Compound & Symmetry & Functional & Computed smallest valence-to-conduction band separation at the same k-point [eV] & Mass per unit volume [g/cc] \\
\hline
dilithium tungstate (Li2WO4) & No. 122 & PBE0 & 7.41 & 4.89 \\